Computed values

Task: estimate the HSE06-D3(BJ)//r2SCAN+rVV10 result for the reaction O-La(C5H5)2* + H2O → O-La(C5H5)(OH)* + CpH (co-reactant's ligand exchange; following O-H* + LaCp3 → O-La(C5H5)2* + CpH; the grafted La is bonded to two O and two OH of the surface) on hydroxylated α-cristobalite SiO2(101) (single silanols, 4.9 OH/nm²) (1.63 nm² cell) (remark: r2SCAN+rVV10 missed its lab check on barriers; a lower path may exist).
Answer: ΔE‡ relative to the adsorbed reactants 1.12 eV, barrier height measured from the separated reactants 0.32 eV, reverse activation energy relative to the adsorbed products 0.47 eV and overall energy barrier including desorption (largest rise from any state to a subsequent one) 1.12 eV